Simulation summary

* an isolated pair of neutral V and Br atoms, lowest electronic state found, head-on collision, by centre-of-mass energy: scalar-relativistic MP2 (remark: not checked against measurements) minimum interatomic separation R_min in a collision at 30 eV 1.301 Å, minimum interatomic separation R_min in a collision at 100 eV 1.031 Å, minimum interatomic separation R_min in a collision at 300 eV 0.794 Å, minimum interatomic separation R_min in a collision at 1000 eV 0.550 Å
* isolated neutral Si–Ag atom pair, lowest electronic state found, head-on collision, by centre-of-mass energy: scalar-relativistic CCSD(T) (remark: not checked against measurements; less sure, as one determinant describes the pair poorly) minimum interatomic separation R_min in a collision at 300 eV 0.779 Å
* isolated neutral S–Cl atom pair, lowest electronic state found, head-on collision, by centre-of-mass energy: scalar-relativistic ωB97M-V (remark: not checked against measurements) minimum interatomic separation R_min in a collision at 1000 eV 0.4341 Å, minimum interatomic separation R_min in a collision at 3000 eV 0.2704 Å
* isolated neutral Li–O atom pair, lowest electronic state found, head-on collision, by centre-of-mass energy: scalar-relativistic ωB97M-V (remark: not checked against measurements) minimum interatomic separation R_min in a collision at 1 eV 1.087 Å, minimum interatomic separation R_min in a collision at 3 eV 1.023 Å, minimum interatomic separation R_min in a collision at 10 eV 0.884 Å, minimum interatomic separation R_min in a collision at 30 eV 0.670 Å, minimum interatomic separation R_min in a collision at 100 eV 0.4311 Å, minimum interatomic separation R_min in a collision at 300 eV 0.2826 Å
* an isolated pair of neutral He and Pt atoms, lowest electronic state found, head-on collision, by centre-of-mass energy: scalar-relativistic Hartree-Fock (remark: not checked against measurements) minimum interatomic separation R_min in a collision at 300 eV 0.4763 Å, minimum interatomic separation R_min in a collision at 1000 eV 0.303 Å, minimum interatomic separation R_min in a collision at 3000 eV 0.1854 Å
* isolated neutral Si–Ar atom pair, lowest electronic state found, head-on collision, by centre-of-mass energy: scalar-relativistic CCSD(T) (remark: not checked against measurements) minimum interatomic separation R_min in a collision at 1 eV 2.129 Å, minimum interatomic separation R_min in a collision at 3 eV 1.825 Å, minimum interatomic separation R_min in a collision at 10 eV 1.509 Å, minimum interatomic separation R_min in a collision at 30 eV 1.240 Å, minimum interatomic separation R_min in a collision at 100 eV 0.942 Å, minimum interatomic separation R_min in a collision at 300 eV 0.651 Å
* isolated neutral Mg–Co atom pair, lowest electronic state found, head-on collision, by centre-of-mass energy: scalar-relativistic CCSD(T) (remark: not checked against measurements; less sure, as one determinant describes the pair poorly) minimum interatomic separation R_min in a collision at 10 eV 1.404 Å, minimum interatomic separation R_min in a collision at 30 eV 1.124 Å
* an isolated pair of neutral Be and Co atoms, lowest electronic state found, head-on collision, by centre-of-mass energy: scalar-relativistic CCSD(T) (remark: not checked against measurements) minimum interatomic separation R_min in a collision at 10 eV 1.096 Å, minimum interatomic separation R_min in a collision at 30 eV 0.870 Å, minimum interatomic separation R_min in a collision at 100 eV 0.652 Å, minimum interatomic separation R_min in a collision at 300 eV 0.4624 Å, minimum interatomic separation R_min in a collision at 1000 eV 0.2896 Å, minimum interatomic separation R_min in a collision at 3000 eV 0.175 Å
* an isolated pair of neutral As and Cs atoms, lowest electronic state found, head-on collision, by centre-of-mass energy: scalar-relativistic r2SCAN (remark: not checked against measurements) minimum interatomic separation R_min in a collision at 1 eV 2.275 Å, minimum interatomic separation R_min in a collision at 3 eV 2.055 Å, minimum interatomic separation R_min in a collision at 10 eV 1.784 Å, minimum interatomic separation R_min in a collision at 30 eV 1.514 Å, minimum interatomic separation R_min in a collision at 100 eV 1.199 Å, minimum interatomic separation R_min in a collision at 300 eV 0.924 Å
* an isolated pair of neutral Sc and Ta atoms, lowest electronic state found, head-on collision, by centre-of-mass energy: scalar-relativistic CCSD(T) (remark: not checked against measurements) minimum interatomic separation R_min in a collision at 300 eV 0.838 Å, minimum interatomic separation R_min in a collision at 1000 eV 0.613 Å, minimum interatomic separation R_min in a collision at 3000 eV 0.4378 Å
* isolated neutral C–Pt atom pair, lowest electronic state found, head-on collision, by centre-of-mass energy: scalar-relativistic LDA (remark: not checked against measurements) minimum interatomic separation R_min in a collision at 300 eV 0.649 Å, minimum interatomic separation R_min in a collision at 1000 eV 0.4476 Å, minimum interatomic separation R_min in a collision at 3000 eV 0.2984 Å
* an isolated pair of neutral Ti and Pd atoms, lowest electronic state found, head-on collision, by centre-of-mass energy: scalar-relativistic CCSD(T) (remark: not checked against measurements) minimum interatomic separation R_min in a collision at 1000 eV 0.596 Å, minimum interatomic separation R_min in a collision at 3000 eV 0.4099 Å